DFT (r2SCAN) gives Y6Cu6InGe2 in C2/m an avg. distance from Ge to its 2 NNs of 2.681 Å and an avg. distance from In to its 2 NNs of 2.728 Å. DFT (r2SCAN) predicts that CoGe2La2 in C2/m has an avg. distance from Ge to its 2 NNs of 2.494 Å.